Simulation summary

Q: What does MACE-MPA-0 (machine-learned potential) give for GePbSi2C3Sn (Pm)?
A: The vt (polycrystal) is 2.568 km s⁻¹ and the Debye temperature derived from elastic moduli is 338.4 K.

Q: What does r2SCAN give for ordered Ta0.5Nb0.5 (Pm-3m)?
A: The vt (polycrystal) is 1.991 km s⁻¹ and the Debye temperature derived from elastic moduli is 254.9 K.
Measurements on Ta0.5Nb0.5 (alloy, Im-3m) find a Debye temperature of 261 K.

Task: estimate the SevenNet-l3i5 (machine-learned potential) result for Mn3FeCo4P4 (Pm).
Answer: vt (polycrystal) 2.991 km s⁻¹ and Debye temperature derived from elastic moduli 444.8 K

Q: What does PET-OMat-S (machine-learned potential) give for ordered GaSb0.25As0.75 (P-43m)?
A: The vt (polycrystal) is 2.624 km s⁻¹ and the Debye temperature derived from elastic moduli is 294.6 K.

Task: estimate the MACE-MPA-0 (machine-learned potential) result for Mg3Cd3Se4S2 (Cm).
Answer: vt (polycrystal) 1.977 km s⁻¹ and Debye temperature derived from elastic moduli 219.3 K

Task: estimate the PET-OMat-S (machine-learned potential) result for SnCSi4 (Cm).
Answer: vt (polycrystal) 3.443 km s⁻¹ and Debye temperature derived from elastic moduli 421.8 K

Q: What does PBEsol give for MgZn3SnSiO8 (R3m)?
A: The vt (polycrystal) is 3.124 km s⁻¹ and the Debye temperature derived from elastic moduli is 476.7 K.

Task: estimate the MEAM (force field) result for L12 Ni3Pd.
Answer: vt (polycrystal) 2.846 km s⁻¹ and Debye temperature derived from elastic moduli 413.0 K

Task: estimate the MACE-MPA-0 (machine-learned potential) result for Eu3Zn6As4P2 (C2/m).
Answer: vt (polycrystal) 2.275 km s⁻¹ and Debye temperature derived from elastic moduli 271.8 K

Q: What does MACE-MPA-0 (machine-learned potential) give for GeSiS3O (P1)?
A: The vt (polycrystal) is 2.495 km s⁻¹ and the Debye temperature derived from elastic moduli is 292.2 K.

Q: What does PBEsol give for Cd4S2SeTe (Cm)?
A: The vt (polycrystal) is 1.675 km s⁻¹ and the Debye temperature derived from elastic moduli is 185.4 K.

Task: estimate the PBE result for In3Al2BN6 (P31m).
Answer: vt (polycrystal) 3.620 km s⁻¹ and Debye temperature derived from elastic moduli 521.5 K